DFT results

compound	system	theory	remark	electron barrier height for polarization directed away from the interface [eV]	electron Schottky barrier height with polarization pointing toward the interface [eV]	hole barrier height for polarization directed away from the interface [eV]	Φ$_{p}$ (P pointing toward the interface) [eV]
w-Al$_{0.67}$Sc$_{0.33}$N(0001) capacitor (Ir(110) electrodes, shorted, V = 0)	8 cation planes thick, ordered alloy with zigzag chains of the rarer cation, fcc Ir strained to fit the film, abrupt single-domain model	PBEsol on r²SCAN+rVV10 geometries	the same calculation in HSE06 missed its lab check	1.49	0.91	1.16	1.74
a shorted capacitor of polar (Pca21) HfO2 (001) between Si-ended WSi2(001) electrodes	8 cation planes thick, tetragonal WSi2 strained to fit the film, abrupt single-domain model, polarization counted from cubic fluorite	RPBE on r²SCAN+rVV10 geometries	the same calculation in HSE06 missed its lab check	1.75	2.39	2.87	2.23